Simulation summary

At the PBE level, AuHgH3 [Pm-3m, no. 221] (remark: doubtful: it includes the strain energy of another functional's geometry) shows an E_form of 0.89 eV/atom.